compound  system  theory  remark  A_iso(¹⁷⁷Hf) [MHz]  axial part (A∥ − A_iso)/2 of the ¹⁷⁷Hf hyperfine tensor [MHz]
ferroelectric orthorhombic HfO2  Y dopant on a Hf site complexed with an O vacancy, charge 0, spin 1/2, on the O site with 3 Hf at a mean 2.10 Å, about C1 symmetry, nucleus: Hf with 7 O at 2.04 to 2.26 Å, 3.51 Å from the atom with the most spin  DD-PBE0 on HSE06 geometries  hardly checked against measurements for such a metal; the electron may be partly the host's own; the orbital term is left out, and may be large; the isotropic part lacks core polarization  20.2  0.59